Simulation summary

crystal, space group, functional, remark, result
Ga2AsPS6Se2, P1, r²SCAN, -, hole effective mass (harmonic mean over directions) 0.878 m_e; largest normal-mode wavenumber at the simulation cell's Brillouin-zone center 545.2 cm-1; enthalpy of mixing ΔH_mix from the P1 end members GaAsS3Se and GaPS3Se 0.960 meV atom⁻¹
GePtS3Se, C2/m, r²SCAN, -, hole effective mass (harmonic mean over directions) 0.603 m_e
CsRbLu2O4, P-6m2, r²SCAN, -, hole effective mass (harmonic mean over directions) 1.722 m_e
Mg4Bi2AsPO12, Amm2, r2SCAN+D3(BJ), -, hole effective mass (harmonic mean over directions) 2.403 m_e
Fr2Ga2Bi2O, C2/m, r²SCAN, doubtful: the gap is so narrow that the bands may be inverted, hole effective mass (harmonic mean over directions) 0.941 m_e
HgGaAlTe3Se, P1, r²SCAN, -, hole effective mass (harmonic mean over directions) 0.306 m_e; largest normal-mode wavenumber at the simulation cell's Brillouin-zone center 342.2 cm-1; enthalpy of mixing ΔH_mix from the I-4 end members HgGaAlTe4 and HgGaAlSe4 7.871 meV atom⁻¹
BaSr2CaO4, P4/mmm, AM05, -, hole effective mass (harmonic mean over directions) 0.833 m_e
Ca2Si3GeO10, P-1, GGA-PBEsol, doubtful, hole effective mass (harmonic mean over directions) 2.668 m_e
KSbF6, R-3, MS-B86bl, -, hole effective mass (harmonic mean over directions) 4.948 m_e
BeHgS2, Cm, N12, -, hole effective mass (harmonic mean over directions) 0.465 m_e
MnZrF6, R-3, r²SCAN, doubtful, hole effective mass (harmonic mean over directions) 1.881 m_e
TiAuIn, F-43m, TASK, -, hole effective mass (harmonic mean over directions) 0.846 m_e
ScAl4Sb4P, I-4, GGA-PBEsol, -, hole effective mass (harmonic mean over directions) 0.889 m_e; G_H 17.14 GPa; Young's modulus E in the Hill approximation 46.62 GPa; elastic constant C11 71.00 GPa; elastic constant C12 44.37 GPa; elastic constant C13 47.75 GPa
CsTlO2, R-3m, DFT-LDA, doubtful, hole effective mass (harmonic mean over directions) 1.327 m_e
KSeO2Cl, P21/m, MGGAC, doubtful, hole effective mass (harmonic mean over directions) 0.841 m_e
Cs2Li2ThO4, C2/m, r²SCAN, doubtful, hole effective mass (harmonic mean over directions) 2.604 m_e
CaOCl, C2/m, PBEsol+D3, doubtful, hole effective mass (harmonic mean over directions) 2.295 m_e
LiCaP, P-6m2, mTASK, -, hole effective mass (harmonic mean over directions) 0.820 m_e
SnGe2SiO8, P-4, TASK, doubtful, hole effective mass (harmonic mean over directions) 4.872 m_e
Hf4PdPt3Ge4, P-43m, AM05, -, hole effective mass (harmonic mean over directions) 0.367 m_e
Ca2ThTe2S2, Cmmm, HLE17, doubtful, hole effective mass (harmonic mean over directions) 0.637 m_e
InAl3BP5, R3m, GGA-PBEsol, doubtful: the gap is so narrow that the bands may be inverted, hole effective mass (harmonic mean over directions) 0.332 m_e
Ca2CdZnO4, I-42m, GGA-PBEsol, -, hole effective mass (harmonic mean over directions) 2.424 m_e
Ga3AlNP3, Pmm2, r²SCAN, -, hole effective mass (harmonic mean over directions) 0.294 m_e
MgCd4Se5, I-4m2, GGA-PBEsol, -, hole effective mass (harmonic mean over directions) 0.223 m_e; G_H 15.30 GPa; Young's modulus E in the Hill approximation 41.72 GPa; elastic constant C11 76.72 GPa; elastic constant C12 31.96 GPa
Cd4MgTe5, R3m, rVV10, -, hole effective mass (harmonic mean over directions) 0.162 m_e
Li2BaSiO4, I-42m, r²SCAN, -, hole effective mass (harmonic mean over directions) 1.258 m_e
K2Li2SSe, P4mm, r²SCAN, doubtful, hole effective mass (harmonic mean over directions) 1.124 m_e
AlB4N5, R3m, GGA-PBEsol, -, hole effective mass (harmonic mean over directions) 0.977 m_e
ScNbO4, C2/m, DFT-LDA, doubtful, hole effective mass (harmonic mean over directions) 5.113 m_e
CaTlSbCl6, P312, DFT-LDA, -, hole effective mass (harmonic mean over directions) 1.415 m_e
Hg4Te3Se, Pm, r2SCAN+D3(BJ), -, hole effective mass (harmonic mean over directions) 0.149 m_e; largest normal-mode wavenumber at the simulation cell's Brillouin-zone center 171.9 cm-1; enthalpy of mixing ΔH_mix from the Pnma end members HgSe and HgTe 6.453 meV atom⁻¹